Calculated properties

Al4As3P in P-43m, #215 by GGA-PBE (remark: doubtful: it includes the strain energy of another functional's geometry) → ΔH_mix relative to AlAs (F-43m) and AlP (F-43m) 5.748 meV/atom